ZrP (space group #160), neutral zirconium interstitial, 28-atom cell, P-rich by DFT (PBEsol) -> formation energy 6.7 eV
Y5Sc3Sb8 (space group #166), neutral vacant antimony site (next to 3 Sc and 3 Y), 32-atom cell, from the pure elements by PET-OMat-S (machine-learned potential) -> formation energy 3.0 eV
ordered Rb0.5K0.5CdAs (space group #99), neutral cadmium interstitial, 24-atom cell, from the pure elements by DFT-LDA (remark: doubtful: it includes the strain energy of another functional's geometry) -> formation energy 1.8 eV
Fe3Co3PdNi9 (space group #6), neutral iron-on-nickel antisite defect (site 6 of 9), 32-atom cell, from the pure elements by MACE-MPA-0 (machine-learned potential) -> formation energy 0.2 eV
TiIrSi (space group #62), neutral titanium-on-iridium antisite defect, 24-atom cell, from the pure elements by revTPSS (remark: doubtful: it includes the strain energy of another functional's geometry) -> formation energy 1.4 eV
ordered Si0.5Ge0.5 (space group #1), neutral vacant germanium site (site 3 of 7), 28-atom cell, Si-rich by hybrid DFT (HSE06) (remark: doubtful: it includes the strain energy of another functional's geometry) -> formation energy 4.1 eV
ordered Hf0.2Zr0.2Ti0.6N (space group #107), neutral vacant titanium site (site 1 of 3), 50-atom cell, from the pure elements by r²SCAN+SOC (remark: doubtful: it includes the strain energy of another functional's geometry) -> formation energy 2.0 eV
NaCaYF6 (space group #143), neutral vacant fluorine site (next to 2 Ca, 8 F, 1 Na and 1 Y), 27-atom cell, from the pure elements by DFT (r2SCAN) -> formation energy 7.0 eV
Sr2Au4AgZn3 (space group #115), neutral vacant zinc site (4-fold site), 30-atom cell, from the pure elements by hybrid DFT (HSE06) (remark: doubtful: it includes the strain energy of another functional's geometry) -> formation energy 0.8 eV
Zr4PtAg (space group #123), neutral platinum-on-silver antisite defect, 24-atom cell, from the pure elements by hybrid DFT (HSE06) (remark: doubtful: it includes the strain energy of another functional's geometry) -> formation energy -1.9 eV
KCuS (space group #194), neutral sulfur-on-copper antisite defect, 24-atom cell, from the pure elements by hybrid DFT (HSE06) (remark: doubtful: it includes the strain energy of another functional's geometry) -> formation energy 1.9 eV
Si6C5Ge (space group #21), neutral vacant silicon site (3-fold site), 48-atom cell, from the pure elements by DFT (PBEsol) (remark: doubtful: the cell isn't fully relaxed) -> formation energy 1.1 eV
Ga5AlSb6 (space group #25), neutral hydrogen interstitial defect, 24-atom cell, from the pure elements by mBEEF (remark: doubtful: it includes the strain energy of another functional's geometry) -> formation energy 1.7 eV
Zr3Nb2MoN6 (space group #187), neutral vacant nitrogen site (site 2 of 3), 48-atom cell, from the pure elements by DFT (r2SCAN) -> formation energy 3.3 eV
ordered Mg0.25Cd0.75S0.75Te0.25 (space group #8), neutral vacant cadmium site (site 4 of 6), 32-atom cell, from the pure elements by DFT (r2SCAN) -> formation energy 2.6 eV
ordered Cd0.875Hg0.125Se0.875Te0.125 (space group #156), neutral hydrogen interstitial defect, 48-atom cell, from the pure elements by hybrid DFT (HSE06) (remark: doubtful: it includes the strain energy of another functional's geometry) -> formation energy 2.2 eV